DFT results

Within r2SCAN, Ho2O2(CN2) (space group P-3m1) is found to have a valence-band hole effective mass within the ab plane of 2.7 m_e and a hole mass parallel to the c-axis of 3.5 m_e.

Within r2SCAN, SmHoO2Se (space group No. 11) is found to have a hole eff. mass (b direction) of 0.34 m_e, an effective hole mass 5° away from the [101] direction of 2.4 m_e and an effective hole mass 4° away from the [10−1] direction of 15 m_e.

Within r2SCAN+rVV10, C9H6N2S (space group No. 2) is found to have a hole effective mass at 2° from the c* axis of 2.0 m_e, an effective hole mass 10° away from the [110] direction of 4.1 m_e and an effective hole mass 16° away from the [1−10] direction of 26 m_e.

Within r2SCAN+U, calcite-type CoCO3 is found to have a valence-band hole effective mass within the ab plane of 2.4 m_e and a hole mass parallel to the c-axis of 5.5 m_e.

KTlSO4 (space group No. 11) was studied in r2SCAN, where its effective hole mass 8° away from the [101] direction equals 4.8 m_e, its effective hole mass 12° away from the [10−1] direction equals 7.0 m_e and its hole eff. mass (b direction) equals 8.6 m_e.